compound & space group & method & result \\
\hline
Nb6V4CrFe & C2/m & PET-OMat-S (machine-learned potential) & polycrystalline shear modulus in the Voigt-Reuss-Hill approximation 22.06 GPa; E_VRH 63.53 GPa; frequency of the highest optical mode at Γ in the computed cell 256.9 cm^-1; ΔE_mix vs. Cmmm Nb3V2Cr and Cmmm Nb3V2Fe -2.451 meV per atom; ν_VRH 0.440; isotropic aggregate VP 5.148 km s⁻¹ \\
InGa2As3 & Imm2 & PET-OMAD-S (machine-learned potential) & polycrystalline shear modulus in the Voigt-Reuss-Hill approximation 30.33 GPa; E_VRH 77.61 GPa; ν_VRH 0.280; empirically estimated Vickers hardness 4.579 GPa; isotropic aggregate VP 4.276 km s⁻¹; transverse wave speed cT in a polycrystalline solid 2.365 km s⁻¹ \\
Pt3Au2 & P-3m1 & EAM (force field) & polycrystalline shear modulus in the Voigt-Reuss-Hill approximation 34.59 GPa; E_VRH 98.25 GPa; stiffness matrix element C11 299.1 GPa; stiffness matrix element C12 207.2 GPa; stiffness matrix element C13 171.9 GPa; stiffness matrix element C33 211.1 GPa \\
Ca2YLuCo4Ge4 & C2/m & PET-OMat-S (machine-learned potential) & polycrystalline shear modulus in the Voigt-Reuss-Hill approximation 27.54 GPa; E_VRH 73.35 GPa; frequency of the highest optical mode at Γ in the computed cell 236.4 cm^-1; ν_VRH 0.332; isotropic aggregate VP 4.111 km s⁻¹; transverse wave speed cT in a polycrystalline solid 2.064 km s⁻¹ \\
Ru4Ni3PdP4 & P-43m & SevenNet-0 (machine-learned potential) & polycrystalline shear modulus in the Voigt-Reuss-Hill approximation 41.27 GPa; E_VRH 116.2 GPa; frequency of the highest optical mode at Γ in the computed cell 398.2 cm^-1; ΔE_mix vs. F-43m RuPdP and F-43m RuNiP 9.785 meV per atom; ν_VRH 0.407; isotropic aggregate VP 5.675 km s⁻¹ \\
MoRhPt & I4mm & PET-OMAD-S (machine-learned potential) & polycrystalline shear modulus in the Voigt-Reuss-Hill approximation 123.7 GPa; E_VRH 320.5 GPa; stiffness matrix element C11 461.2 GPa; stiffness matrix element C12 110.7 GPa; stiffness matrix element C13 199.1 GPa; stiffness matrix element C33 417.4 GPa \\
InGaN2 & P-4m2 & DFT-r2SCAN & polycrystalline shear modulus in the Voigt-Reuss-Hill approximation 76.01 GPa; E_VRH 197.4 GPa; frequency of the highest optical mode at Γ in the computed cell 627.7 cm^-1; ΔE_mix vs. F-43m GaN and F-43m InN 51.47 meV per atom; ν_VRH 0.299; isotropic aggregate VP 6.345 km s⁻¹ \\
Ta2Nb2Pt & Cm & PET-OMat-S (machine-learned potential) & polycrystalline shear modulus in the Voigt-Reuss-Hill approximation 58.57 GPa; E_VRH 159.6 GPa; frequency of the highest optical mode at Γ in the computed cell 213.4 cm^-1; ΔE_mix vs. C2/m Nb4Pt and C2/m Ta4Pt 1.296 meV per atom; ν_VRH 0.362; isotropic aggregate VP 4.400 km s⁻¹ \\
Ga5P2Sb3 & R3m & PET-MAD-S 1.6 (machine-learned potential) & polycrystalline shear modulus in the Voigt-Reuss-Hill approximation 34.82 GPa; E_VRH 86.92 GPa; stiffness matrix element C11 105.8 GPa; stiffness matrix element C12 33.05 GPa; stiffness matrix element C13 29.12 GPa; stiffness matrix element C33 124.6 GPa \\
Hg7S4Se3 & R3m & DFT-PBEsol & polycrystalline shear modulus in the Voigt-Reuss-Hill approximation 14.89 GPa; E_VRH 41.02 GPa; stiffness matrix element C11 76.86 GPa; stiffness matrix element C12 48.79 GPa; stiffness matrix element C13 40.35 GPa; stiffness matrix element C33 88.42 GPa \\
CaAg2SnSe4 & I-4 & DFT-PBEsol & polycrystalline shear modulus in the Voigt-Reuss-Hill approximation 7.28 GPa; E_VRH 20.78 GPa; stiffness matrix element C11 50.63 GPa; stiffness matrix element C12 42.20 GPa; stiffness matrix element C13 44.45 GPa \\
GdSc5TeO12 & P1 & MACE-MPA-0 (machine-learned potential) & polycrystalline shear modulus in the Voigt-Reuss-Hill approximation 69.95 GPa; E_VRH 181.8 GPa; frequency of the highest optical mode at Γ in the computed cell 682.4 cm^-1; ΔE_mix vs. R-3 Gd6TeO12 and R-3 Sc6TeO12 11.97 meV per atom; ν_VRH 0.300; isotropic aggregate VP 6.979 km s⁻¹ \\